DFT results

According to r2SCAN+rVV10, Y4Se7(211) surface (P-4b2) has an E_surf of 0.8 J/m^2.

According to r2SCAN+rVV10, Th2Ag(211) surface (I4/mcm) has an E_surf of 1.4 J/m^2.

According to DFT-r2SCAN, D022 NbPd3(111) surface has an E_surf of 2.1 J/m^2.

According to DFT-r2SCAN, Lu2Rh9B6(10-11) surface (P6/mmm) has an E_surf of 2.1 J/m^2.

At the DFT-r2SCAN level, Pr2ScSi2(100) surface (P4/mbm) shows an E_surf of 1.2 J/m^2.

According to r2SCAN+rVV10, Ca2Pd3Ge(11-26) surface (R-3m) has an E_surf of 1.3 J/m^2.

At the DFT-r2SCAN level, Li3Ir2Al3(0001) surface (R3m) shows an E_surf of 0.9 J/m^2.

At the DFT-r2SCAN level, ZrIrSi(210) surface (Pnma) shows an E_surf of 2.2 J/m^2.